Computed values

Calculations on N on O's site next to a vacancy of O in α-Al2O3 (R-3c) (charge 0, C1 symmetry, atom: the defect's N, with 4 Al as neighbours) with r2SCAN yield a largest wavenumber from the one-atom partial Hessian (rest of the lattice frozen) of 846 cm⁻¹, a second-highest vibrational wavenumber from the single-atom partial Hessian (all other atoms frozen) of 710 cm⁻¹ and a single-atom vibrational frequency in the softest direction with all other atoms frozen of 560 cm⁻¹.

Calculations on As on N's site next to F on N's site in wurtzite GaN (P63mc) (charge +2, Cs symmetry, atom: the defect's F, with 4 Ga as neighbours) with r2SCAN yield a largest wavenumber from the one-atom partial Hessian (rest of the lattice frozen) of 273 cm⁻¹, a second-highest vibrational wavenumber from the single-atom partial Hessian (all other atoms frozen) of 230 cm⁻¹, a single-atom vibrational frequency in the softest direction with all other atoms frozen of 201 cm⁻¹ and an Einstein frequency along the stiffest axis (all other atoms fixed, 72-site supercell, single k-point) of 269 cm⁻¹.

With r2SCAN, we obtain for a pair made of a S atom occupying an As lattice site and a H interstitial defect in zinc-blende gallium arsenide (F-43m) (charge 0, C3v symmetry, atom: the defect's H, with 1 Ga as neighbours) a largest wavenumber from the one-atom partial Hessian (rest of the lattice frozen) of 1719 cm⁻¹, a second-highest vibrational wavenumber from the single-atom partial Hessian (all other atoms frozen) of 752 cm⁻¹ and a single-atom vibrational frequency in the softest direction with all other atoms frozen of 751 cm⁻¹.

With r2SCAN, we obtain for a pair made of a C atom occupying a P lattice site and a missing P atom in cubic indium phosphide (F-43m) (charge 0, C1 symmetry, atom: the defect's C, with 4 In as neighbours) a largest wavenumber from the one-atom partial Hessian (rest of the lattice frozen) of 551 cm⁻¹, a second-highest vibrational wavenumber from the single-atom partial Hessian (all other atoms frozen) of 517 cm⁻¹ and a single-atom vibrational frequency in the softest direction with all other atoms frozen of 467 cm⁻¹.

Calculations on a pair made of a Si atom occupying an In lattice site and a Si atom occupying an In lattice site in bixbyite indium oxide (charge +2, C1 symmetry, atom: the defect's Si with the longer distance to its nearest O, with 4 O as neighbours) with r2SCAN (remark: further local modes may be missing) yield a largest wavenumber from the one-atom partial Hessian (rest of the lattice frozen) of 607 cm⁻¹, a second-highest vibrational wavenumber from the single-atom partial Hessian (all other atoms frozen) of 559 cm⁻¹ and a single-atom vibrational frequency in the softest direction with all other atoms frozen of 511 cm⁻¹.

Calculations on a pair made of a Sb atom occupying a Si lattice site and an O interstitial defect in zinc-blende SiGe (an ordered alloy, charge -1, Cs symmetry, atom: the defect's O, with 2 Si as neighbours) with r2SCAN yield a largest wavenumber from the one-atom partial Hessian (rest of the lattice frozen) of 584 cm⁻¹, a second-highest vibrational wavenumber from the single-atom partial Hessian (all other atoms frozen) of 446 cm⁻¹ and a single-atom vibrational frequency in the softest direction with all other atoms frozen of 249 cm⁻¹.

Calculations on a pair made of a missing Ge atom and a H interstitial defect in quartz-type germanium dioxide (charge -1, C1 symmetry, atom: the defect's O, with 1 O and 1 Ge as neighbours) with r2SCAN yield a largest wavenumber from the one-atom partial Hessian (rest of the lattice frozen) of 703 cm⁻¹, a second-highest vibrational wavenumber from the single-atom partial Hessian (all other atoms frozen) of 560 cm⁻¹ and a single-atom vibrational frequency in the softest direction with all other atoms frozen of 168 cm⁻¹.

With r2SCAN, we obtain for a pair made of B at a substitutional site and a Li interstitial defect in diamond-cubic germanium (Fd-3m) (at the measured lattice, charge 0, C3v symmetry, atom: the defect's Li, with 1 B and 9 Ge as neighbours) (remark: may depend on the cell's size and k-points) a largest wavenumber from the one-atom partial Hessian (rest of the lattice frozen) of 372 cm⁻¹, a second-highest vibrational wavenumber from the single-atom partial Hessian (all other atoms frozen) of 369 cm⁻¹ and a single-atom vibrational frequency in the softest direction with all other atoms frozen of 349 cm⁻¹.

Calculations on a pair made of Bi at a substitutional site and S at a substitutional site in diamond cubic silicon (charge 0, Cs but nearly C3v symmetry, atom: the defect's S, with 3 Si as neighbours) with RPBE at r2SCAN's lattice yield an Einstein frequency along the stiffest axis (all other atoms fixed, 64-site supercell, single k-point) of 277 cm⁻¹.

With r2SCAN, we obtain for interstitial O in HfO2 (Pca21) (charge 0, at a 3-fold site of O, C1 symmetry, atom: the defect's O, with 1 O and 4 Hf as neighbours) a largest wavenumber from the one-atom partial Hessian (rest of the lattice frozen) of 763 cm⁻¹, a second-highest vibrational wavenumber from the single-atom partial Hessian (all other atoms frozen) of 509 cm⁻¹ and a single-atom vibrational frequency in the softest direction with all other atoms frozen of 306 cm⁻¹.

Calculations on a pair made of a Be atom occupying an Al lattice site and a missing N atom in wurtzite aluminum nitride (charge +1, Cs symmetry, atom: the defect's Be, with 3 N as neighbours) with PBEsol at r2SCAN's lattice yield a largest wavenumber from the one-atom partial Hessian (rest of the lattice frozen) of 688 cm⁻¹.

With RPBE at r2SCAN's lattice, we obtain for a pair made of a P atom occupying a C lattice site and a Sc atom occupying a Si lattice site in 4H-silicon carbide (P63mc) (4H polytype, charge 0, C3v symmetry, atom: the defect's P, with 3 Si and 1 Sc as neighbours) a largest wavenumber from the one-atom partial Hessian (rest of the lattice frozen) of 452 cm⁻¹.